Calculated properties

Formula & Symmetry & Method & Result \\
\hline
Ra$_2$P & I4/mmm & r2SCAN+D4 & mass per unit volume 6.73 g cm⁻³; energy above the convex hull of competing phases 133 meV/atom; D(E$_F$) 0.53 per eV per atom \\
Sr$_2$LaIn$_5$As$_6$ & P3m1 & r2SCAN+rVV10 & mass per unit volume 5.58 g cm⁻³; energy above the convex hull of competing phases 24 meV/atom; cohesive energy 3.69 eV/atom \\